crystal	symmetry	system	functional	remark	ΔE_sub [eV]
In2Si2O7	C2/m	Ga substituting for Si, 1 in 8	DFT-PBEsol	-	5.7
trigonal CV2	P-3m1, trigonal	In-for-vanadium substitution, substituted fraction x = 1/18	mBEEF	doubtful: it includes the strain energy of another functional's geometry	3.4
NbWS2Te2	-	P-for-S substitution (next to 2 Nb and 1 W) in a sheet, substituted fraction x = 1/12	DFT-r2SCAN	doubtful: the cells may differ in a second way, such as a distortion that only some of them made, so their differences needn't come from the stated change	1.6
AuIn2	Fm-3m	Y substituting for In, 1 in 16	DFT (LDA)	doubtful: it includes the strain energy of another functional's geometry	-1.0
hexagonal Li2Sb	P-62c, hexagonal	As-for-Sb substitution (11-fold site), substituted fraction x = 1/12	DFT (LDA)	doubtful: it includes the strain energy of another functional's geometry	-0.3
hexagonal FePd3	P6_3/mmc, hexagonal	Cr-for-Fe substitution, substituted fraction x = 1/6	DFT-PBEsol	-	0.4
rhombohedral La3Ir8In	R3m, rhombohedral	Ge-for-In substitution, substituted fraction x = 1/4	SevenNet-0 (machine-learned potential)	-	0.3
tetragonal BeSiSb2	I-42d, tetragonal	B-for-Si substitution, substituted fraction x = 1/8	PET-OMat-S (machine-learned potential)	-	1.0
monoclinic Ta2NbW3C6	Cm, monoclinic	Mo-for-W substitution (site 2 of 3), substituted fraction x = 1/6	DFT (LDA)	doubtful: it includes the strain energy of another functional's geometry	0.0
monoclinic TaNb4Si3	C2/c, monoclinic	Ge-for-Si substitution (next to 8 Nb and 2 Si), substituted fraction x = 1/12	DFT-PBEsol	-	0.6
monoclinic Sc3InAl4N8	Cm, monoclinic	Ge-for-Al substitution (site 4 of 4), substituted fraction x = 1/8	PET-OMAD-S (machine-learned potential)	-	3.4
hexagonal LaPd2Al3	P6/mmm, hexagonal	Ni-for-Pd substitution, substituted fraction x = 1/12	MACE-MPA-0 (machine-learned potential)	-	0.8
InBiO2	R-3m	Pb substituting for In, 1 in 7	DFT-r2SCAN	doubtful	1.8
HfPdCu	P4/nmm	Ag substituting for Pd, 1 in 8	AM05	doubtful: it includes the strain energy of another functional's geometry	1.2
orthorhombic TiTa2Mo	Immm, orthorhombic	Sn-for-Ta substitution, substituted fraction x = 1/18	DFT-PBEsol	-	-0.2
rhombohedral barium titanate	R3m, rhombohedral	Cu-for-Ti substitution, substituted fraction x = 1/9	PET-OMat-S (machine-learned potential)	-	9.5
tetragonal ZrCuAl2	P4/mmm, tetragonal	Ga-for-Al substitution, substituted fraction x = 1/16	DFT-PBEsol	-	-0.1
monoclinic Zn2Ti3O8	C2/m, monoclinic	Sb-for-Zn substitution, substituted fraction x = 1/4	DFT-HSE06	-	2.5
CoSe	-	Te substituting for Se in a sheet, 1 in 18	r2SCAN+SOC	doubtful: it includes the strain energy of another functional's geometry	0.5
La2W2O9	P-1	Rh substituting for W (6-fold site), 1 in 4	DFT-PBEsol	-	8.0
monoclinic TaPd7	C2/m, monoclinic	Ag-for-Pd substitution (next to 8 Pd and 4 Ta), substituted fraction x = 1/28	PET-MAD-S 1.6 (machine-learned potential)	-	1.0
MoPd2	I4/mmm	Cu substituting for Pd, 1 in 18	DFT-r2SCAN	-	0.4
hexagonal Au7Al3	P6_3mc, hexagonal	Hg-for-Al substitution, substituted fraction x = 1/12	DFT (LDA)	doubtful: it includes the strain energy of another functional's geometry	0.9
4Ha-niobium diselenide	-	Te-for-Se substitution (site 3 of 4), substituted fraction x = 1/24	vdW-DF2	doubtful: it includes the strain energy of another functional's geometry	0.8
monoclinic SrIr5Zn7	C2, monoclinic	Mg-for-Zn substitution (next to 4 Ir and 6 Zn), substituted fraction x = 1/14	DFT-HSE06	-	0.2
trigonal BaSc2S3	P-3m1, trigonal	Ta-for-Sc substitution, substituted fraction x = 1/8	DFT-r2SCAN	doubtful	3.5
monoclinic SrCaPb2Te4	P2/m, monoclinic	Bi-for-Pb substitution (site 1 of 2), substituted fraction x = 1/8	DFT-PBEsol	doubtful	1.5
cubic Y4O	Pm-3m, cubic	Cl-for-O substitution, substituted fraction x = 1/8	DFT-HSE06	doubtful: it includes the strain energy of another functional's geometry	2.1
trigonal HfGe2 (hafnium digermanide)	P3_212, trigonal	Ta-for-Hf substitution, substituted fraction x = 1/9	DFT-HSE06	-	0.4
La5Cu2Bi	I4/mcm	Pb substituting for Bi, 1 in 4	MACE-MPA-0 (machine-learned potential)	-	0.7
monoclinic Zn2Sn2AsSb3	C2, monoclinic	Se-for-Sb substitution (site 1 of 2), substituted fraction x = 1/12	SOGGA	doubtful: it includes the strain energy of another functional's geometry	-0.3
CaMgY2Au4	R-3m	Cd substituting for Ca, 1 in 4	DFT-HSE06	doubtful: it includes the strain energy of another functional's geometry	0.4